Calculated properties

Compound & Functional & Remark & Energy of the segregated solute minus that at its most stable site in bulk W [eV] \\
\hline
B diffusion along the Σ13 (510)[001] symmetric tilt grain boundary in bcc W & r²SCAN & this method missed its lab check & -4.80 \\